Calculated properties

| compound | symmetry | functional | remark | calculated direct band gap [eV] |
|---|---|---|---|---|
| rhombohedral B2 Cr1 In1 O6 | R-3, No. 148 | r²SCAN+U | - | 3.53 |
| tetragonal Al2 O7 Sm2 Sr1 | I4/mmm, No. 139 | DFT-PBE | 4f levels left out | 3.97 |
| orthorhombic N2 Th1 Zn1 | Pna21, No. 33 | DFT-HSE06 | - | 1.95 |
| monoclinic Cr1 F5 Li1 | P21/c, No. 14 | r²SCAN+U | - | 1.10 |